DFT results

## free-standing monolayer 1H-WS2 with one W vacancy, sheet supercell, N_atoms = 80
r2SCAN+rVV10 results
highest occupied level relative to vacuum: -5.85 eV
lowest unoccupied molecular orbital (LUMO) energy with respect to vacuum: -5.22 eV

## one W atom on free-standing monolayer 1H-WSe2 with two neighbouring empty Se columns, where it lands, in a periodic sheet of 77 atoms
HSE06+rVV10 on r2SCAN+rVV10 geometries results
E_HOMO vs. vacuum level on the side with the atom: -5.26 eV
E_LUMO vs. vacuum level on the side with the atom: -4.10 eV

## single Na atom on suspended single-layer InSe with one V_Se in the top face, at its adsorption site for approach from above, sheet supercell of 63 atoms
HSE06+rVV10 on r2SCAN+rVV10 geometries results
E_HOMO vs. vacuum level on the side with the atom: -4.33 eV
E_LUMO vs. vacuum level on the side with the atom: -3.65 eV

## isolated Mo atom on substrate-free 1H-MoS2 single layer with a through-thickness S divacancy, one S atom missing from each face at the same lateral site, adatom binding site, substrate supercell of 79 atoms
HSE06+rVV10 on r2SCAN+rVV10 geometries results
E_HOMO vs. vacuum level on the side with the atom: -5.83 eV
E_LUMO vs. vacuum level on the side with the atom: -4.33 eV

## single Cr atom on suspended monolayer h-BN with a six-atom nanopore (one ring missing), adatom binding site, substrate supercell of 66 atoms
HSE06+rVV10 on r2SCAN+rVV10 geometries results
E_HOMO vs. vacuum level on the side with the atom: -5.81 eV
E_LUMO vs. vacuum level on the side with the atom: -3.39 eV

## one Ru atom on free-standing monolayer 1H-WS2 with O in place of one S of the upper face, where it lands from above, in a periodic sheet of 81 atoms
HSE06+rVV10 on r2SCAN+rVV10 geometries results
E_HOMO vs. vacuum level on the side with the atom: -5.16 eV
E_LUMO vs. vacuum level on the side with the atom: -3.76 eV

## one Ti atom on free-standing pristine monolayer h-BN, at 4% biaxial tension, where it lands, in a periodic sheet of 72 atoms
r2SCAN+rVV10 results
E_HOMO vs. vacuum level on the side with the atom: -3.35 eV
E_LUMO vs. vacuum level on the side with the atom: -1.98 eV

## isolated In atom on defective free-standing ML 1T-ZrS2 (one V_S, upper S sublayer), at its adsorption site for approach from above, sheet supercell of 47 atoms
r2SCAN+rVV10 results
remark: the spin state depends on the k-mesh
E_HOMO vs. vacuum level on the side with the atom: -5.08 eV
E_LUMO vs. vacuum level on the side with the atom: -4.99 eV

## one Mo atom on free-standing monolayer 1H-MoSe2 with a vacancy of one Mo and all its six Se neighbours, adatom binding site, substrate supercell of 74 atoms
r2SCAN+rVV10 results
E_HOMO vs. vacuum level on the side with the atom: -5.38 eV
E_LUMO vs. vacuum level on the side with the atom: -4.74 eV

## isolated Y atom on defective free-standing ML 1T-PtS2 (one V_S, upper S sublayer), at its adsorption site for approach from above, sheet supercell of 47 atoms
r2SCAN+rVV10 results
E_HOMO vs. vacuum level on the side with the atom: -5.38 eV
E_LUMO vs. vacuum level on the side with the atom: -5.21 eV

## individual Ag atom on a free-standing 1H-MoS2 membrane with a defect cut from its upper face by removing one Mo and three S atoms bonded to it, at its adsorption site for approach from above, sheet supercell of 77 atoms
HSE06+rVV10 on r2SCAN+rVV10 geometries results
E_HOMO vs. vacuum level on the side with the atom: -5.89 eV
E_LUMO vs. vacuum level on the side with the atom: -4.90 eV

## one lithium atom on a suspended hexagonal BN single layer with a four-atom nanopore centred on a missing N site, its three neighbours also missing, adatom binding site, substrate supercell of 68 atoms
r2SCAN+rVV10 results
E_HOMO vs. vacuum level on the side with the atom: -6.07 eV
E_LUMO vs. vacuum level on the side with the atom: -5.10 eV

## free-standing pristine monolayer h-BN, at 4% biaxial tension
HSE06+rVV10 on r2SCAN+rVV10 geometries results
highest occupied level relative to vacuum: -6.73 eV
lowest unoccupied molecular orbital (LUMO) energy with respect to vacuum: -1.08 eV

## single Ta atom adsorbed on unsupported monolayer h-BN with an O-substituted B vacancy (3 rim sites occupied by O), adatom binding site, substrate supercell of 71 atoms
HSE06+rVV10 on r2SCAN+rVV10 geometries results
E_HOMO vs. vacuum level on the side with the atom: -3.93 eV
E_LUMO vs. vacuum level on the side with the atom: -2.02 eV

## single Sn atom on suspended single-layer 1H-MoS2 with one V_S in the top face, at its adsorption site for approach from above, sheet supercell of 80 atoms
r2SCAN+rVV10 results
E_HOMO vs. vacuum level on the side with the atom: -5.66 eV
E_LUMO vs. vacuum level on the side with the atom: -5.01 eV

## one Pt atom on free-standing monolayer 1H-MoS2 with two S vacancies, one in each face and as close as they can be, at 6% biaxial tension, where it lands, in a periodic sheet of 79 atoms
HSE06+rVV10 on r2SCAN+rVV10 geometries results
remark: the spin state depends on the k-mesh
E_HOMO vs. vacuum level on the side with the atom: -6.16 eV
E_LUMO vs. vacuum level on the side with the atom: -5.51 eV